We ran DFT-HSE06 on Al2Ga4P5As in P1, No. 1 and found that its calculated band gap is 2.17 eV.
When a (100)-oriented surface of Sr2Cu3O5 in Cmmm, No. 65 (5.8 Å thick film) is calculated with DFT-r2SCAN, the mean distance to the nearest neighbour is 1.999 Å, the distance between the film's outermost nuclei is 4.012 Å and the shortest distance between two atoms is 1.843 Å.
When the Ta_Nb defect (site 1 of 2) in a sheet of Nb2Se3 (1 out of 14) is calculated with OFR2, the density of states within about 0.4 eV of the Fermi level is 0.405 states/eV per atom.
We ran WC on a (100)-oriented surface of NiSbAs in Pmn21, No. 31 (9.3 Å thick film) and found that its calculated band gap is 0.00 eV.
We ran DFT-r2SCAN on a (11-20)-oriented surface of NiCu3Al3 in R3m, No. 160 (4.0 Å thick film) and found that its mean distance to the nearest neighbour is 2.449 Å, its distance between the film's outermost nuclei is 2.870 Å and its shortest distance between two atoms is 2.379 Å.
We ran DFT-HSE06 on a (110)-oriented surface of TaCo2Ga in Fm-3m, No. 225 (6.2 Å thick film) (remark: doubtful: it includes the strain energy of another functional's geometry) and found that its surface energy is 2.66 J/m².
We ran DFT-PBEsol on the Zr_Ag defect in L12 Pt3Ag (1 out of 8) and found that its substitution energy is -4.48 eV.
We ran DFT-PBEsol on Nb4VTl in Amm2, No. 38 and found that its volume is 17.5 Å³ per atom.
We ran DFT-HSE06 on Sr substituting for Ba in BaRh3Ge2 in P6/mmm (1 in 6) and found that its substitution energy is -0.18 eV.
We ran DFT-PBEsol on the As_Zn defect in chalcopyrite zinc germanium diphosphide (1 out of 8) and found that its substitution energy is 2.86 eV.
When Ti3Ni2Al in P4/mmm, No. 123 is calculated with optB86b-vdW, the density of states within about 0.4 eV of the Fermi level is 1.105 states/eV per atom.
When the neutral W_Ta defect (next to 9 Ta and 5 W) in Ta4W3 in I4/mmm, No. 139 (35-site supercell, μ_W at the W-rich limit) is calculated with DFT-r2SCAN, the formation energy is -0.25 eV.
We ran DFT-r2SCAN on PtNiCu2 in P4mm, No. 99 (remark: doubtful) and found that its bulk modulus is 192 GPa.
We ran HISS on infinite-layer barium cuprate and found that its density of states within about 0.4 eV of the Fermi level is 0.141 states/eV per atom.
We ran EV93 on the Li_Mg defect (site 1 of 2) in MgBiO3 in R3, No. 146 (1 out of 8) (remark: doubtful: the moment doesn't fit the electron count, so bands are partly filled on this k-mesh) and found that its net spin moment of the cell is 0.562 μB and its largest spin moment on one atom is 0.040 μB.
When the neutral V_Se defect (site 2 of 2) in ordered MoS0.25Se0.5Te1.25 in P3m1, No. 156 (36-atom host supercell) is calculated with rVV10, the calculated gap between filled and empty levels is 0.000 eV.
We ran WC on SnPtGe in F-43m, No. 216 (remark: doubtful: it includes the strain energy of another functional's geometry) and found that its formation energy is -0.39 eV per atom.
We ran PBEsol+DMFT on MnBi2S4 in P-1 (remark: not the ground state) and found that its largest lasting moment of a d shell in the paramagnet is 4.779 μB and its largest instantaneous moment of a d shell is 4.802 μB.
When a (110)-oriented surface of Ag4CuZn5 in P4/mmm, No. 123 (8.4 Å thick film) is calculated with DFT-PBEsol, the surface energy is 1.14 J/m².
When the Ca_Nb defect in A15 Nb3Si in Pm-3n, No. 223 (1 out of 24) is calculated with DFT-PBEsol, the substitution energy is 2.38 eV.
When the (0001) surface of V2Mo2Al3 in R-3m (6.1 Å film) is calculated with DFT-PBEsol, the work function is 4.31 eV.
When a (101)-oriented surface of ScV2Ga4 in I4/mmm, No. 139 (4.0 Å thick film) is calculated with DFT-r2SCAN, the mean distance to the nearest neighbour is 2.459 Å, the distance between the film's outermost nuclei is 2.541 Å and the shortest distance between two atoms is 1.883 Å.
We ran PBEsol+SOC on a (111)-oriented surface of fcc cobalt metal (6.0 Å thick film) and found that its density of states within about 0.2 eV of the Fermi level is 1.301 states/eV per atom, its largest spin moment on one atom is 1.734 μB and its largest orbital moment on one atom, in size is 0.080 μB.
When a (110)-oriented surface of Hf2Zn2Ga in Cmmm, No. 65 (8.0 Å thick film) is calculated with rev-vdW-DF2, the density of states within about 0.2 eV of the Fermi level is 0.852 states/eV per atom.
We ran DFT-HSE06 on ordered Cd0.8Zn0.2S0.8Se0.2 in R3m, No. 160 and found that its calculated band gap is 2.08 eV.
We ran DFT-HSE06 on a neutral Te interstitial in CdHg2ZnTe4 in P-4m2 (32-atom cell) and found that its calculated widest gap near the Fermi level is 0.804 eV and its calculated gap between filled and empty levels is 0.804 eV.
We ran DFT (LDA) on an atomically thin sheet of ZrNbTe4 in C2/m, No. 12 (1 monolayer) and found that its density of states within about 0.2 eV of the Fermi level is 0.607 states/eV per atom.
We ran vdW-DF on the Sn_Sb defect in AuSb in R-3m, No. 166 (1 out of 14) (remark: doubtful: it includes the strain energy of another functional's geometry) and found that its substitution energy is -0.35 eV.
When the As_Te defect (next to 3 Cd and 1 Mg) in ordered Mg0.2Cd0.6Hg0.2Te in R3m, No. 160 (1 out of 20) is calculated with DFT-HSE06, the calculated widest gap near the Fermi level is 1.052 eV and the calculated gap between filled and empty levels is 0.000 eV.
We ran DFT-r2SCAN on Si substituting for Sn in A15 Nb3Sn in Pm-3n (1 in 8) and found that its density of states within about 0.4 eV of the Fermi level is 1.046 states/eV per atom.
We ran MACE-MPA-0 (machine-learned potential) on Na2LiBa3SbBi2 in Amm2, No. 38 and found that its formation energy is -0.80 eV per atom.
We ran DFT-HSE06 on the neutral Ga_Al defect (site 3 of 3) in Ga3Al3As4Sb2 in P3m1, No. 156 (pure-element reservoirs, 48-atom supercell) (remark: doubtful: it includes the strain energy of another functional's geometry) and found that its formation energy is 0.12 eV.